DFT results

Q: What does r2SCAN give for a Ga atom (with a share of the trapped electrons; neighbours O at 1.86, 1.87 and 1.99 Å; nearest metal Zn at 2.34 Å; 3.66 Å from the defect) at interstitial H (charge -1; as a hydroxyl; nearest metals Zn at 2.4 Å, Zn at 2.5 Å, Zn at 2.6 Å, In at 2.6 Å and Ga at 2.8 Å) in am-InGaZnO4 (remark: such values missed their lab check; a learned potential made the glass; it may ionize in a larger cell; metals trap two of the electrons, and in HSE06 such forms are almost never as stable as charge +1)?
A: The ⁷¹Ga quadrupole coupling constant (C_Q) is 26.2 MHz and the electric field gradient asymmetry parameter is 0.41.

Q: What does r2SCAN+rVV10 give for the reaction C4H9S* + H2 → BuSH + H* at a full inhibitor layer of butanethiol (bound by BuSH + OH* → C4H9S* + H2O; 4.1 per nm²) on amorphous WO3 with 4.1 OH per nm² (a model of tungsten's native oxide) (1.46 nm² cell) (remark: this method missed its lab check on layers' densities and losses; one patch of a glass that a learned potential made)?
A: The TS energy relative to separated reactants is 1.39 eV, the largest local barrier along the path, from an on-path minimum is 1.34 eV, the reaction energy before product desorption, relative to the separated reactants is 0.71 eV, the net reaction energy with reactants and products at infinite separation is 1.29 eV and the desorption energy E_des of the gas-phase product is 0.59 eV.

Q: What does r2SCAN+rVV10 give for AlMe2Cl adsorbed on fluorinated rutile TiO2(110), with 5.2 terminal F and 5.2 bridging F per nm² (0.87 intact molecules per nm²) (remark: the gap nearly closes, so it's sensitive to the cell and method; the surface is metastable, as it has a lower form; at best metastable, as a reacted form is lower in r2SCAN+rVV10)?
A: The net Bader charge of the adsorbate is 0.67 e, the VL shift upon adsorption is -0.71 eV and the unsigned net spin moment of the adsorbate by Hirshfeld population analysis is 0.68 μ_B.

Q: What does transition-state theory on optB88-vdW//r2SCAN+rVV10 give for the reaction Si-H* + BCl3 → Si-BCl2* + HCl on H-passivated Si(110) with a single H bonded to every outermost Si atom (in-plane cell area 1.25 nm², pressure of the gas 10 Pa) (remark: r2SCAN+rVV10 missed its lab check on sticking probabilities; with estimated vibrations)?
A: The log10 of the site-normalised net rate (s⁻¹) at 150 °C, parallel reactions not considered is -18.5, the log10 of the site-normalised net rate (s⁻¹) at 250 °C, parallel reactions not considered is -14.9, the log10 of the site-normalised net rate (s⁻¹) at 350 °C, parallel reactions not considered is -12.4 and the log10 of the site-normalised net rate (s⁻¹) at 450 °C, parallel reactions not considered is -10.7.

Task: estimate the ωB97M-V/C-PCM//B3LYP-D4 with no outer waters result for the aqueous half-reaction [CrO3(OH)]⁻ + 2 H2O + 3 H⁺ + 3 e⁻ ⇌ [Cr(OH)4(H2O)2]⁻ (remark: the same calculation in ωB97M-V/SMD missed its lab check).
Answer: E° vs SHE 0.93 V

Task: estimate the rev-vdW-DF2 result for CH3CH(CH3)OH adsorbed on F-precovered Ir(111) with 11.6 F atoms per nm² (lateral cell area: 1.03 nm²).
Answer: net Bader charge of the adsorbate 0.42 e, work-function difference between the surface with and without the adsorbate -1.51 eV and maximum harmonic vibrational wavenumber of the adsorbate 3165 cm^-1

Task: estimate the scalar-relativistic r2SCAN result for the isolated neutral H–Ni diatomic system (most stable electronic state found, plus sign indicates excess positive charge on the Ni side).
Answer: μ(R = 0.25 Å) 0.68 D, μ(R = 0.3 Å) 0.76 D, μ(R = 0.35 Å) 0.83 D, μ(R = 0.4 Å) 0.91 D, μ(R = 0.45 Å) 0.99 D and μ(R = 0.5 Å) 1.06 D

Q: What does ωB97M-V/SMD//B3LYP-D4 give for the first transition state in the aqueous cleavage of the Si-N bond of Si(NH2)3-NHBH2 (a cluster model of SiBN) by F⁻ (3 further explicit waters, etchant at 1 mol/L, associative path; at this point: Si-F forms)?
A: The Si(central)–N(leaving) Wiberg index is 0.65, the IAO-derived charge of the silicon center is 1.75 e, the leaving-nitrogen IAO charge is -0.94 e and the Si-F Wiberg bond order (forming bond) is 0.14.

Task: estimate the transition-state theory on ωB97M-V//r2SCAN+rVV10 result for the reaction [C5H9O2]* + Hf(NMe2)4 → NMe2* + [C5H9O2]Hf(NMe2)3* (Hf(NMe2)4 = tetrakis(dimethylamido)hafnium) at a full inhibitor layer of pivalic acid (bound by tBuCOOH + OH* → C5H9O2* + H2O; 3.3 per nm²) on amorphous HfO2 with 6.7 OH per nm² (1.19 nm² cell, gas at 10 Pa) (remark: not checked against measurements; a chelated product may be lower; a higher saddle may lie on the way; a product has no bond to the surface, and might desorb; an unconfirmed saddle; one patch of a glass that a learned potential made; with estimated vibrations).
Answer: log10 of the rate constant of the reverse reaction in s⁻¹ at 250 °C 5.9

Q: What does B3LYP-D4/C-PCM with no outer waters give for As(C2H4NO2)(OH)5⁻ (aq) (octahedral, singlet, ligand bound by 1 amine N; ligand, in any protonation state: glycinate)?
A: The max. harmonic vib. freq. is 3789 cm^-1.

Task: estimate the rev-vdW-DF2 result for the reaction Ru(PhEt)(chd)* → Ru(PhEt)* + chd* on Ru(0001) precovered with 7.5 NH per nm² (1.59 nm² cell, PhEt: ethylbenzene, chd: 1,3-cyclohexadiene) (remark: this method missed its lab check on clean surfaces' barriers; the clean surface's value is doubtful; DFT didn't follow the whole path; it binds differently on the clean surface).
Answer: ΔΔE_TS (covered − clean, each vs. gas phase) 1.37 eV

Q: What does RPBE//r2SCAN+rVV10 give for the reaction C2H5O* + H2 → EtOH + H* at a full inhibitor layer of ethanol (bound by EtOH → C2H5O* + ½ H2; 5.9 per nm²) on bare Mo(110) (1.54 nm² cell) (remark: r2SCAN+rVV10 missed its lab check on layers' densities and losses; the reference surface relaxed to a lower form)?
A: The net reaction energy with reactants and products at infinite separation is -0.95 eV.